Simulation summary

RuRh3Pt4 [P4/mmm] was studied in PBEsol, where its theoretical Eg equals 0.00 eV.
SrAg2SiS3Se [#1] was studied in LDA, where its theoretical Eg equals 0.40 eV.